Simulation summary

r2SCAN+rVV10 predicts that a cubic HfO2 (111) slab model (space group P-43m, 5 cation layers, no substrate) (each surface carrying 4 added H2O per 44 Å²) (remark: not checked against measurements; the film left that phase as it relaxed, and what it became depends on the search) has a half the slab's total excess 2D stress along the 7.16 Å lattice vector (tensile positive) of -1.17 N/m, a surface excess stress per side of the slab, at right angles to the 7.16 Å cell axis (negative if compressive) of -4.60 N/m and a magnitude of the excess stress σxy per face (x along the 7.16 Å cell edge) of 0.45 N/m.